{"formula": "HfNbAl2", "sg": "P4/mmm", "xc": "r2SCAN", "cell volume per atom [Å3/atom]": 18}
{"formula": "CaIrGa6", "sg": "P4/mmm", "xc": "r2SCAN", "cell volume per atom [Å3/atom]": 19}
{"formula": "Ag2FeCrO4", "sg": "P-3m1", "xc": "r2SCAN+U", "cell volume per atom [Å3/atom]": 12}
{"formula": "KCoH3", "sg": "P63/mmc", "xc": "r2SCAN", "cell volume per atom [Å3/atom]": 12}